the gas-phase reaction [Al(OiPr)3]2 → 2 Al(OiPr)3 by ωB97M-V//PBE0-D3(BJ) (remark: not checked against measurements) → enthalpy change of dissociation at 298 K 290.8 kJ/mol, ΔrG (298 K, 1 bar) 227 kJ/mol, ΔrG (500 K, 1 bar) 183 kJ/mol, ΔrG (700 K, 1 bar) 141 kJ/mol
amorphous hydrogenated silicon carbonitride (a-SiCN:H) containing 39 at.% hydrogen (Si36N22C28H54 model), one NH3 molecule, guest stationary in the most stable position of one cell, its centre 2 Å from the nearest atom of the empty glass, nearest guest–host pair N–H at 1.91 Å by r2SCAN+rVV10 (remark: the glass is a bond-switching model) → highest harmonic eigenfrequency of the guest with the glass immobilised 3550 cm-1, 2nd highest harmonic eigenfrequency of the guest with the glass immobilised 3490 cm-1, 3rd highest harmonic eigenfrequency of the guest with the glass immobilised 3390 cm-1, guest harm. vib. freq. (4th highest, glass fixed) 1660 cm-1, guest harm. vib. freq. (5th highest, glass fixed) 1620 cm-1, guest harm. vib. freq. (6th highest, glass fixed) 1060 cm-1
amorphous HfO2 surface bearing 6.7 OH groups per nm², reaction O-H* + Ru(EtCp)2 → O-Ru(EtCp)* + EtCpH (Ru(EtCp)2 = bis(ethylcyclopentadienyl)ruthenium) at a full inhibitor layer of acetylacetone (enol) (bound by Hacac + OH* → C5H7O2* + H2O; 3.3 per nm²), less one molecule per cell,, 1.19 nm² supercell, gas pressure 10 Pa by transition-state theory on r2SCAN+rVV10 (remark: not checked against measurements; a higher saddle may lie on the way; crowded by its periodic images; from a constrained structure, not a true saddle; one patch of a glass that a learned potential made; with estimated vibrations) → Arrhenius activation energy for reaction from the adsorbed state (250 °C) 3.02 eV, base-10 logarithm of the Arrhenius A factor for reaction from the adsorbed precursor state in s⁻¹ at 250 °C 12.5, log10 of the rate constant from the adsorbed state in s⁻¹ at 250 °C -16.6
amorphous mixed oxide of indium, gallium and zinc in the atomic proportions 10:1:1, In atom (with a share of the trapped electrons; neighbours O at 2.10, 2.12, 2.20, 2.30 and 2.39 Å; nearest metal In at 3.15 Å; 2.09 Å from the defect) at an O vacancy (charge 0; the missing O was bonded to 3 In; nearest metals In at 1.7 Å, In at 2.1 Å, In at 2.1 Å, In at 3.1 Å and In at 3.6 Å) by r2SCAN (remark: such values missed their lab check, which had only other elements; a learned potential made the glass; the sign means little, as η is near 1) → indium-115 quadrupolar coupling C_Q -162 MHz, quadrupolar asymmetry parameter ηQ 0.94
hcp Ti, geometry optimized at the r²SCAN level by r2SCAN (remark: the lattice has imaginary phonons at 295 K in one or more functionals) → a-axis ρ₀λ figure of merit in the constant-mean-free-path approximation 12.9 ×10⁻¹⁶ Ω m², (ρ₀λ)_c, constant mean free path 10.4 ×10⁻¹⁶ Ω m², resistivity-mean free path product ρλ in the constant-λ approximation (from the orientationally averaged conductivity) 11.9 ×10⁻¹⁶ Ω m²
H-covered 4H-SiC(0001) with bilayer steps, apart from the reacting sites, reaction GeH4(g) → GeH3* + H* (dissociative adsorption; GeH3 goes to the C atom and H to the Si atom) at an atom of a step's edge and a top atom bonded to it (bare C and bare Si), surface supercell of 2.62 nm² by RPBE//r2SCAN+rVV10 (remark: not checked against measurements) → adsorption energy of the reactant before it reacts (negative values mean binding) -0.03 eV, reaction energy ΔE, separated reactants → product -1.59 eV, reaction energy ΔE, separated reactants → product, at the most favorable site found -2.42 eV
gas-phase dissociative ionization e⁻ + AlCl2(OSiMe3) → AlCl2⁺ + OSiMe3 + 2 e⁻ by r2SCAN-D4//ωB97X-D3(BJ) (remark: not checked against measurements) → thermochemical reaction threshold ΔE(0 K) 13.39 eV
reaction MoH2(Cp)* → MoH(Cp)* + H* on Si-terminated Mo3Si(110) by rev-vdW-DF2 (remark: this method missed its lab check) → ETS − EIS, with the adsorbed reactant as initial state 0.14 eV
formation of Al(N(CH3)2)3Cl* and NiCl* from Al(N(CH3)2)3* and NiCl2* on the Al/Ni termination of NiAl(110) by optB88-vdW//rev-vdW-DF2 (remark: the same calculation in rev-vdW-DF2 missed its lab check; only an estimate, as no saddle converged) → activation barrier from reactants adsorbed at infinite separation 0.83 eV
C2H2* → CHC* + H* on the Si-terminated (10-11) surface of hexagonal MoSi2 by rev-vdW-DF2 → transition-state C–H bond length for the bond being broken 1.71 Å, TS imaginary mode frequency with a frozen slab (absolute value) 995 cm-1, Bader charge on the adsorbate in the transition state (net) -2.34 e, zero-point energy contribution to the forward activation barrier -0.16 eV
sinoite (Si2N2O), fluorine–hydrogen defect pair (F_O–H_i), charge -1, spin 1/2, about Cs symmetry, nucleus: F with 2 Si at 1.90 to 1.94 Å, part of the defect, 1.9 Å from the atom with the most spin by PBEsol on HSE06 geometries (remark: this charge is never the stable one) → net spin within the atom's Voronoi cell 0.074 electrons
gaseous GaMe2(OEt)⁻, doublet, anion of: ethoxodimethylgallium by ωB97X-D3(BJ) (remark: the ion is at best metastable) → zero-point energy correction 3.796 eV